DFT results

At the ωB97M-V/SMD//B3LYP-D4 with no outer waters level, the aqueous [Fe(C4H14N3)(OH)(H2O)3]³⁺ ion (octahedral, sextet, ligand bound by 2 amine N, protonated at amine N; ligand, in any protonation state: diethylenetriamine) shows a lowest Fe–N(amino) Wiberg bond order of 0.24, a maximum Fe–N_amine Wiberg bond order to the ligand of 0.28, a Fe-OH bond order (Wiberg) of 0.56, a lowest Fe–O(H2O) WBI of 0.19 and a greatest Fe–Ow Wiberg index among the water ligands of 0.22.